Computed values

GeHg2SnO5 [P3m1]
functional: r2SCAN+rVV10
N(E) within ~0.2 eV of E_F: 0.156 states/eV per atom

lithium calcium cadmium silicide (Li4CaCdSi2) [R-3m]
functional: PBE+rVV10L
N(E) within ~0.2 eV of E_F: 0.202 states/eV per atom